DFT results

With r2SCAN, against HSE06's band edges, we obtain for the $\mathrm{Zn_{In}}$ defect in HgIn$_{4}$P$_{4}$S (space group I-4, tetragonal) a donor transition level below the conduction band minimum of 0.96 eV, an acceptor ionisation energy (E$_{A}$ − E$_{V}$) of 0.04 eV and a depth of the deepest CTL from the closest band edge of 0.04 eV.
Calculations on the $\mathrm{V_{O}}$ defect in Zn$_{2}$TeO$_{5}$ (space group C2/c, monoclinic) with r2SCAN, against HSE06's band edges yield a donor transition level below the conduction band minimum of 1.27 eV and a depth of the deepest CTL from the closest band edge of 1.47 eV.